Simulation summary

We ran rVV10 on MoNb₂S₂Se₆W (space group #6) (2 + 2 superlattice) and found that its DOS within ~0.4 eV of E_F is 0.466 states/eV per atom.
When Au2CuPdIn3Sn (space group Pmm2) (3 + 3 superlattice) is calculated with r2SCAN+SOC, the DOS within ~0.4 eV of E_F is 0.347 states/eV per atom.
When CoFeMnNi (space group #59) (1 + 1 superlattice) is calculated with WC, the DOS within ~0.4 eV of E_F is 1.244 states/eV per atom, the spin polarization near E_F is -13.70 % and the highest spin moment of any atom is 2.669 Bohr magnetons.
We ran LAK on Fe₃MnNi₂Pt₂ (space group #38) and found that its DOS within ~0.4 eV of E_F is 0.508 states/eV per atom, its spin polarization near E_F is -50.70 % and its highest spin moment of any atom is 3.765 Bohr magnetons.
We ran PBEsol on VWFe4Al2 (space group P4/mmm) (1 + 1 superlattice) (remark: doubtful) and found that its DOS within ~0.4 eV of E_F is 0.589 states/eV per atom and its spin polarization near E_F is 33.07 %.
We ran PBEsol on TiZr (space group #187) (1 + 1 superlattice) and found that its DOS within ~0.4 eV of E_F is 1.223 states/eV per atom.
When Si₂TiV (space group #71) is calculated with PBEsol, the DOS within ~0.4 eV of E_F is 0.650 states/eV per atom.
We ran LAK on MoS₂SeTeV (space group #156) (1 + 1 superlattice) and found that its DOS within ~0.4 eV of E_F is 0.250 states/eV per atom, its spin polarization near E_F is -25.21 % and its highest spin moment of any atom is 1.028 Bohr magnetons.
We ran r2SCAN on CoMnY (space group #74) and found that its DOS within ~0.4 eV of E_F is 0.729 states/eV per atom, its spin polarization near E_F is -30.29 % and its highest spin moment of any atom is 3.022 Bohr magnetons.
When BaCaAl4Pb2Si2 (space group P3m1) (1 + 1 superlattice) is calculated with PBE+D3(BJ), the DOS within ~0.4 eV of E_F is 0.286 states/eV per atom.
We ran r2SCAN on HfSi₄Ti₂Zr (space group #6) (1 + 1 superlattice) and found that its DOS within ~0.4 eV of E_F is 0.339 states/eV per atom.
We ran PBEsol on AuPdSn₈ (space group #21) and found that its DOS within ~0.4 eV of E_F is 0.394 states/eV per atom.